Compound & Symmetry & Theory & Remark & Spin polarisation near the Fermi level [%] \\
\hline
MnCoPtAu & Pmmm & GGA-PBEsol & not the ground state; doubtful: the run may have ended in a false, metastable or unconverged electronic or spin state & -53.18 \\